DFT results

the gas-phase dissociative electron attachment e⁻ + SiMe3(O2CH) → SiMe2(O2CH) + CH3⁻ by CCSD(T)//ωB97X-D3(BJ) (remark: not checked against measurements) -> thermochemical threshold energy at 0 K 3.89 eV
gas-phase dissociative ionization e⁻ + WCpH → WCp⁺ + H + 2 e⁻ by B2GP-PLYP-D3(BJ)//ωB97X-D3(BJ) (remark: not checked against measurements; a ground state's spin is unsure) -> thermochemical threshold energy at 0 K 9.82 eV
gas-phase dissociative electron attachment e⁻ + AlCpH → AlH⁻ + Cp by CCSD(T)//ωB97X-D3(BJ) (remark: not checked against measurements) -> thermochemical threshold energy at 0 K 1.88 eV
gas-phase electron-impact dissociative ionization GaH3(AsH3) + e⁻ → GaH3⁺ (weakly bound complex) + AsH3 + 2e⁻ by ωB97M-V//ωB97X-D3(BJ) (remark: not checked against measurements) -> thermochemical threshold energy at 0 K 10.58 eV
the gas-phase dissociative electron attachment e⁻ + FeCpCl → FeCl⁻ + Cp by ωB97M-V//ωB97X-D3(BJ) (remark: not checked against measurements) -> thermochemical threshold energy at 0 K 2.16 eV
gas-phase dissociative ionization e⁻ + IrCp(C2H4)2 → Ir(C2H4)2 + Cp⁺ + 2 e⁻ by ωB97M-V//ωB97X-D3(BJ) (remark: not checked against measurements) -> thermochemical threshold energy at 0 K 12.04 eV
ion-pair production in the gas phase (e + CHFClI → CHFI⁺ + Cl⁻ + e) by ωB97M-V//ωB97X-D3(BJ) (remark: not checked against measurements) -> thermochemical threshold energy at 0 K 7.93 eV
gas-phase electron-impact dissociative ionization GeCl3(OH) + e⁻ → OH⁺ + GeCl3 + 2e⁻ by ωB97M-V//ωB97X-D3(BJ) (remark: not checked against measurements) -> thermochemical threshold energy at 0 K 17.09 eV
gas-phase dissociative electron attachment e⁻ + Cu(NEt2) → Cu⁻ + NEt2 by B2GP-PLYP-D3(BJ)//ωB97X-D3(BJ) (remark: not checked against measurements) -> thermochemical threshold energy at 0 K 0.97 eV
dissociative electron attachment to gas-phase Zn(NCO)2 producing Zn(NCO)⁻ and NCO by ωB97M-V//ωB97X-D3(BJ) (remark: not checked against measurements) -> thermochemical threshold energy at 0 K 2.13 eV
gas-phase dissociative ionization e⁻ + GaMe(NEt2) → Ga(NEt2) + CH3⁺ + 2 e⁻ by ωB97M-V//ωB97X-D3(BJ) (remark: not checked against measurements) -> thermochemical threshold energy at 0 K 10.79 eV
ion-pair dissociation of gaseous ZnBr into Zn⁺ and Br⁻ by electron impact by CCSD(T)//ωB97X-D3(BJ) (remark: not checked against measurements) -> thermochemical threshold energy at 0 K 7.73 eV
the gas-phase dissociative electron attachment e⁻ + CuCl(C2H4) → Cu(C2H4) + Cl⁻ by PBE0-D3(BJ)//ωB97X-D3(BJ) (remark: not checked against measurements) -> thermochemical threshold energy at 0 K 1.56 eV
the gas-phase ion-pair formation e⁻ + PHMe2 → PHMe⁺ + CH3⁻ + e⁻ by B2GP-PLYP-D3(BJ)//ωB97X-D3(BJ) (remark: not checked against measurements) -> thermochemical threshold energy at 0 K 11.72 eV
gas-phase dissociative ionization e⁻ + AlMe2(SiCl3) → AlMe(SiCl3) + CH3⁺ + 2 e⁻ by CCSD(T)//ωB97X-D3(BJ) (remark: not checked against measurements) -> thermochemical threshold energy at 0 K 13.29 eV
gas-phase electron-impact dissociative ionization e + HO2 → OH⁺ + O + 2e, parent molecule: hydroperoxyl radical by CCSD(T)//ωB97X-D3(BJ) (remark: not checked against measurements) -> thermochemical threshold energy at 0 K 15.63 eV